DFT results

Mg$_6$SeS$_5$(1 3 1) (space group C2/m), terminated by Mg$_6$SeS$_5$ over Mg$_6$SeS$_5$, from the bulk band edges
functional: HSE06 hybrid DFT
E$_{vac}$ − E$_{CBM}$: 2.24 eV

Pb6CdTeO10 (space group C2221), (110) surface, ending in Pb over half a plane of Pb2O2 and O, from the bulk band edges
functional: r2SCAN meta-GGA
E$_{vac}$ − E$_{CBM}$: 2.66 eV

CsOH·3H$_2$O(1 0 $\bar{1}$) (space group P2$_1$/c), terminated by H over CsH, from the bulk band edges
functional: r2SCAN+rVV10
E$_{vac}$ − E$_{CBM}$: 0.66 eV

C15H15Cl5Cu5N3S3 (space group Cm), (010) surface, ending in H over H, CN, C2H2 and Cl, from the bulk band edges
functional: HSE06 hybrid DFT
E$_{vac}$ − E$_{CBM}$: 1.15 eV

Ag2AlBO4 (space group I-4), (101) surface, ending in Ag over O, from the bulk band edges
functional: r2SCAN meta-GGA
E$_{vac}$ − E$_{CBM}$: 3.94 eV

BiMnS$_2$Cl(0 0 1) (space group Pnma), terminated by Bi over SCl, from the bulk band edges
functional: HSE06 hybrid DFT
E$_{vac}$ − E$_{CBM}$: 2.52 eV

Ba2Cu3VS6 (space group C2/c), (100) surface, ending in Ba over 3 S, from the bulk band edges
functional: r2SCAN meta-GGA
E$_{vac}$ − E$_{CBM}$: 3.48 eV

AgPtF$_6$(0 1 $\bar{1}$) (space group P$\bar{1}$), terminated by F over F and 2 F, from the bulk band edges
functional: HSE06 hybrid DFT
E$_{vac}$ − E$_{CBM}$: 7.48 eV